First-principles data

Task: estimate the r2SCAN+SOC result for trigonal HfZrCTe(11$\bar{2}$0) surface [P$\bar{3}$m1] (thickness t = 8.7 Å) (remark: doubtful: it includes the strain energy of another functional's geometry).
Answer: surface energy 1.63 J/m²

Task: estimate the MACE-MPA-0 (machine-learned potential) result for the (11-20) surface of CsRhSe2 [R3m] (3.9 Å film).
Answer: surface energy 0.23 J/m²

Q: What does PET-OMat-S (machine-learned potential) give for tetragonal Ti$_2$Al$_3$(110) surface [P4/m] (thickness t = 4.4 Å)?
A: The surface energy is 2.04 J/m².

Task: estimate the MEAM (force field) result for tetragonal Ca$_3$Mg$_4$(110) surface [I4/mmm] (thickness t = 7.9 Å).
Answer: surface energy 0.56 J/m²

Q: What does GGA-PBEsol give for orthorhombic NbRhPt$_3$(001) surface [Cmcm] (thickness t = 7.7 Å)?
A: The surface energy is 2.64 J/m².

Q: What does PET-OMat-S (machine-learned potential) give for trigonal Ni$_2$AgIn$_2$(11$\bar{2}$0) surface [P3m1] (thickness t = 8.6 Å)?
A: The surface energy is 0.91 J/m².

Q: What does r2SCAN meta-GGA give for the (100) surface of YbNi2Si2 [I4/mmm] (5.8 Å film) (remark: doubtful)?
A: The surface energy is 1.77 J/m².

Q: What does GGA-PBEsol give for tetragonal La$_2$Y$_4$Sn$_3$O$_2$(101) surface [I4/mmm] (thickness t = 13.7 Å)?
A: The surface energy is 1.04 J/m².

Task: estimate the GGA-PBEsol result for trigonal thallium aluminum molybdate(10$\bar{1}$0) surface [P$\bar{3}$m1] (thickness t = 4.8 Å).
Answer: surface energy 1.89 J/m²

Task: estimate the HSE06 hybrid DFT result for hexagonal Hf$_3$Ir$_2$CuAl$_3$(10$\bar{1}$0) surface [P$\bar{6}$2m] (thickness t = 6.2 Å) (remark: doubtful: it includes the strain energy of another functional's geometry).
Answer: surface energy 2.39 J/m²

Q: What does r2SCAN meta-GGA give for the (100) surface of PdAu [Pmma] (7.0 Å film)?
A: The surface energy is 1.19 J/m².

Task: estimate the optB88-vdW result for tetragonal Ir$_5$Rh$_4$(100) surface [I4/mmm] (thickness t = 12.1 Å) (remark: doubtful: it includes the strain energy of another functional's geometry).
Answer: surface energy 2.85 J/m²

Task: estimate the BEEF-vdW result for orthorhombic Pt$_6$Cu$_5$As(001) surface [Immm] (thickness t = 11.8 Å) (remark: doubtful: it includes the strain energy of another functional's geometry).
Answer: surface energy 1.74 J/m²

Q: What does HSE06 hybrid DFT give for hexagonal rubidium nickel tribromide(10$\bar{1}$0) surface [P6$_3$/mmc] (thickness t = 6.3 Å) (remark: not the ground state)?
A: The surface energy is 0.08 J/m².

Task: estimate the r2SCAN+SOC result for orthorhombic Sr$_2$Pd(001) surface [Pnma] (thickness t = 14.5 Å) (remark: doubtful: it includes the strain energy of another functional's geometry).
Answer: surface energy 0.41 J/m²

Task: estimate the MS-PBEl result for tetragonal ordered LaIn$_{0.5}$Ga$_{0.5}$(110) surface [P4/mmm] (thickness t = 8.0 Å) (remark: doubtful: it includes the strain energy of another functional's geometry).
Answer: surface energy 0.84 J/m²

Q: What does GGA-PBEsol give for tetragonal Ta$_3$Mo$_2$(110) surface [I4/mmm] (thickness t = 4.5 Å)?
A: The surface energy is 2.91 J/m².

Q: What does r2SCAN+SOC give for cubic Ba$_2$ZnIn(110) surface [Fm$\bar{3}$m] (thickness t = 8.7 Å)?
A: The surface energy is 0.48 J/m².

Task: estimate the vdW-DF3-opt2 result for monoclinic MgIn$_2$(001) surface [C2/c] (thickness t = 13.7 Å) (remark: doubtful: it includes the strain energy of another functional's geometry).
Answer: surface energy 0.63 J/m²

Task: estimate the MACE-MPA-0 (machine-learned potential) result for tetragonal SrY$_4$Rh$_5$(110) surface [P4/mmm] (thickness t = 7.2 Å).
Answer: surface energy 1.03 J/m²

Q: What does SevenNet-0 (machine-learned potential) give for cubic NbMo$_3$(110) surface [Fm$\bar{3}$m] (thickness t = 4.5 Å)?
A: The surface energy is 2.29 J/m².

Q: What does HSE06 hybrid DFT give for rhombohedral Mg$_4$YCu$_2$(10$\bar{1}$1) surface [R$\bar{3}$m] (thickness t = 8.1 Å) (remark: doubtful: it includes the strain energy of another functional's geometry)?
A: The surface energy is 0.97 J/m².

Q: What does PET-MAD-S 1.6 (machine-learned potential) give for the (001) surface of Li3Ba2NbN4 [C2/c] (14.3 Å film)?
A: The surface energy is 0.97 J/m².

Task: estimate the GGA-PBEsol result for monoclinic Sr$_2$O$_5$I(001) surface [C2] (thickness t = 5.6 Å).
Answer: surface energy 0.51 J/m²